Crystal	Space group	Case	Theory	Remark	Result
tantalum tungsten oxide Ta3WO6	No. 146	hafnium dopant on a tantalum site (site 3 of 3), 1 out of 12	r2SCAN meta-GGA	doubtful: the cells may differ in a second way, such as a distortion that only some of them made, so their differences needn't come from the stated change	electronic density of states near the Fermi level (within about 0.4 eV) 0.315 states/eV per atom
zirconium palladium silicide ZrPdSi	No. 157	gallium dopant on a silicon site (next to 6 Pd and 3 Zr), 1 out of 9	r2SCAN meta-GGA	-	a 6.638 Å; unit cell dimension c 3.905 Å; average distance from the dopant site to its 9 nearest neighbors 2.668 Å; atomic volume change ΔΩ/Ω_0 0.496 %
titanium ruthenium germanide TiRu2Ge	No. 225	(1 1 0) surface plane, 8.5 Å thin film	DFT (PBEsol)	-	electronic density of states near the Fermi level (within about 0.2 eV) 0.562 states/eV per atom
Li3CeBi2 intermetallic	No. 12	-	DFT (PBEsol)	-	crystal density 6.998 g/cm^3; mean nearest-neighbour (NN) spacing 2.878 Å; average distance between Bi and its 10 nearest neighbours 3.077 Å